Computed values

| crystal | symmetry | system | functional | remark | average DOS within approximately ±0.2 eV of the Fermi level [states/eV per atom] |
|---|---|---|---|---|---|
| tetragonal Pd2AgGa | No. 123 | (110) surface plane, 8.2-Å-thick slab | PBEsol | doubtful | 0.340 |
| Sc2SiS | - | (11-20)-cut slab, film thickness ~7 Å, {110}-oriented with respect to the parent cubic axes | r²SCAN | - | 0.388 |